First-principles data

gas-phase ion-pair formation e⁻ + Hf(OEt)2 → Hf(OEt)⁺ + OEt⁻ + e⁻ by r²SCAN-D4//ωB97X-D3(BJ) (remark: not checked against measurements) → reaction threshold energy from thermochemistry at 0 K 9.36 eV